First-principles data

When SrIrRhO$_{6}$ [P$\bar{3}$1c] is calculated with DFT-LDA (remark: doubtful: it includes the strain energy of another functional's geometry), the heat of formation is -1.7 eV/atom.
When MgZn$_{5}$O$_{6}$ [C222] (ε$_{biax}$ = -1.6% in the (010) plane) is calculated with DFT (r2SCAN), the electron effective mass m* is 0.23 m_0.
When Ir8Te5S7 [P1] (-2.4% biaxial strain in the (001) plane) is calculated with PBE0-1/3, the calculated band-gap energy is 1.6 eV.
When Ti$_{7}$W$_{6}$ [R$\bar{3}$m] is calculated with DFT (r2SCAN), the D(E) averaged from about 0.4 eV below to about 0.4 eV above E$_{F}$ is 1.078 states/eV per atom.